First-principles data

half-Heusler BiNiSc by Boltzmann equation in r²SCAN+rVV10 => fractional contribution of intermode tunnelling to κph at room temperature from the phonon Boltzmann equation in r2SCAN 0.30 %, κL,max/κL,min at room temperature (r2SCAN, BTE) 1.00, smallest eigenvalue of the κL tensor at room temperature (r2SCAN-BTE) 12.04 W/(m K), mean phonon Γ/ω at room temperature (r2SCAN BTE) 0.49 %, lattice thermal conductivity (κxx + κyy + κzz)/3 at room temperature (r2SCAN, BTE) 12.04 W/(m K)